Simulation summary

* carbon on oxygen's site with extra fluorine near the interface of amorphous SiO2 on amorphous InGaZnO4, model 2, 3.7 Å into the amorphous InGaZnO4 from interface 1: r²SCAN (remark: one site in one model; includes a wider rearrangement of the stack; an unsure charge correction; not checked against measurements) detachment energy of fluorine as a free atom, with the charge state staying at +4 4.79 eV, energy released on binding a free F atom, with the Fermi level at the valence-band maximum of amorphous InGaZnO4 3.71 eV, E_b(F) at E_F = midgap of a-InGaZnO4 (vs. free F atom, E_b > 0 means bound) 4.47 eV, binding energy E_b referenced to an isolated F atom, positive for a bound state, for the Fermi level at the conduction band minimum of amorphous InGaZnO4 5.22 eV
* C_O-F complex near the a-Al2O3/a-InGaZnO4 interface, 1.2 Å into the amorphous InGaZnO4 from interface 1: r²SCAN (remark: one site in one model; its depth differs with its charge; includes a wider rearrangement of the stack; not checked against measurements) detachment energy of fluorine as a free atom, with the charge state staying at -1 5.26 eV
* V_O–F complex near the o-Hf0.5Zr0.5O2(100)/a-SiO2 interface, 1.8 Å into the orthorhombic Hf0.5Zr0.5O2 from interface 1: HSE (remark: one site in one model; the defect moves or rebonds away from this site; not checked against measurements) binding energy (positive if bound) relative to a free F atom (Fermi level at the VBM of orthorhombic Hf0.5Zr0.5O2) 0.99 eV, binding energy (positive if bound) relative to a free F atom (Fermi level at mid-gap of orthorhombic Hf0.5Zr0.5O2) 3.77 eV
* V_S–F complex near the a-Al2O3/1L-MoS2 interface, 1.5 Å into the monolayer MoS2 from interface 1: HISS (remark: one site in one model; not checked against measurements) detachment energy of fluorine as a free atom, with the charge state staying at +1 5.47 eV, detachment energy of fluorine as a free atom, with the charge state staying at 0 4.45 eV, binding energy (positive if bound) relative to a free F atom, Fermi level at the VBM of monolayer MoS2 5.47 eV, passivation energy relative to a free F atom (positive for binding), mid-gap Fermi level of monolayer MoS2 4.47 eV, E_bind (free F atom reference, >0 = bound), E_F = E_CBM of single-layer MoS2 3.34 eV
* N dangling bond (back-bonded to two Si atoms) with added F near the Si3N4/Si(001) interface, 4.1 Å into the amorphous Si3N4 from interface 2: r²SCAN (remark: one site in one model; the site was built around H, so may be tight; a lower structure may be missing; not checked against measurements) F detachment energy to a free atom (electron chemical potential at the Si valence band top, positive if bound) 1.22 eV, energy required to remove F as a free atom with E_F at the center of the Si bandgap 0.84 eV, binding energy relative to an isolated F atom with the Fermi level at the Si conduction band minimum (positive = bound) 0.46 eV
* an N dangling bond (backed by two Si) with added F near the interface of Si3N4 on the polar faces of Al0.25Ga0.75N, 4.6 Å into the amorphous Si3N4 from interface 2, the N face, (000-1), of Al0.25Ga0.75N against Si3N4: HSE (remark: one site in one model; the site was built around H, so may be tight; a lower structure may be missing; the passivant doesn't stay bonded at the defect; the defect moves or rebonds away from this site; not checked against measurements) detachment energy of fluorine as a free atom, with the charge state staying at -1 2.00 eV, BE w.r.t. free F atom (positive = bound, E_F at Al0.25Ga0.75N CB edge) 2.78 eV
* V_O–F complex near the interface of SiO2 with Si(001), model 3, 0.3 Å into the Si from interface 1: r²SCAN (remark: one site in one model; not checked against measurements) detachment energy of fluorine as a free atom, with the charge state staying at 0 4.44 eV, F detachment energy to a free atom (electron chemical potential at the Si valence band top, positive if bound) 5.13 eV, energy required to remove F as a free atom with E_F at the center of the Si bandgap 4.75 eV, binding energy relative to an isolated F atom with the Fermi level at the Si conduction band minimum (positive = bound) 4.52 eV
* an N dangling bond (backed by three Ga) with added F near the interface of HfO2 on GaN(0001), 1.2 Å into the GaN from interface 2, the N face, (000-1), of GaN against HfO2: HSE (remark: one site in one model; the site was built around H, so may be tight; a lower structure may be missing; the passivant also bonds to other atoms; not checked against measurements) detachment energy of fluorine as a free atom, with the charge state staying at 0 2.24 eV, energy released on binding a free F atom when E_F lies at the top of the GaN valence band 2.24 eV
* near-interfacial C DB (three back bonds to Si) with added F in a stack of SiO2 on (11-20)-face 4H-SiC, 0.9 Å into the 4H-SiC from interface 2: HISS (remark: one site in one model; the site was built around H, so may be tight; a lower structure may be missing; the passivant doesn't stay bonded at the defect; the defect moves or rebonds away from this site; its depth differs with its charge; not checked against measurements) detachment energy of fluorine as a free atom, with the charge state staying at -1 3.23 eV